Q: What does ωB97M-V/SMD//B3LYP-D4 with 12 explicit outer waters give for the aqueous species Ru(C₃H₅O₃)(H₂O)₄²⁺ (octahedral, doublet, ligand bound by 1 alcohol OH and 1 carboxyl O, protonated at coordinated alcohol O; ligand, in any protonation state: L-lactate) (remark: a structure keeps a stray imaginary mode)?
A: The total intrinsic atomic orbital charge on the outer waters is 0.81 e.

Q: What does ωB97M-V/SMD//B3LYP-D4 with 12 explicit outer waters give for aqueous-phase [Ti(NH₃)(H₂O)₅]3+ (octahedral, doublet)?
A: The total intrinsic atomic orbital charge on the outer waters is 0.78 e.